bcc W Σ5 (210)[001] symmetrical tilt grain boundary containing Mg, solute coverage 1.11 atoms/nm²
functional: DFT (PBEsol)
remark: the same calculation in r2SCAN missed its lab check
segregation energy at the most favorable segregation site, referenced to the lowest-energy bulk W site (negative means segregation is favorable): -0.73 eV